DFT results

* zinc telluride (P6₃mc, no. 186), initial space group P63mc, form 2: DFT-r2SCAN ΔE relative to P63mc (form 1) 0.510 meV/atom
* ZnSe (P63/mmc): DFT-HSE06 (remark: doubtful: it includes the strain energy of another functional's geometry) ΔE relative to P63mc (form 1) 332.0 meV/atom